Computed values

Sr2InSn [P21/m, No. 11] | DFT-r2SCAN | states at Fermi level with spin-orbit coupling: 0.45 per eV per atom
Mg3Au2Ga4 [C2/m, No. 12] | DFT-r2SCAN | states at Fermi level with spin-orbit coupling: 0.29 per eV per atom